DFT results

formula & system & theory & Hf-site substitutional solution enthalpy of Ti [eV] & Hf-site substitutional solution enthalpy of Ti at solute saturation [eV] & Ti_Hf defect relaxation volume ΔV_rel [Å^3] \\
\hline
hcp Hf & dilute limit of Ti doping & DFT-r2SCAN & 0.17 & 0.19 & -4.8 \\